We ran r2SCAN meta-GGA on BaIr2Al2 (P4/nmm, tetragonal) and found that its average Bader volume of Ba is 23.1 Å³, its average Bader volume of Ir is 31.3 Å³ and its average Bader volume of Al is 7.4 Å³.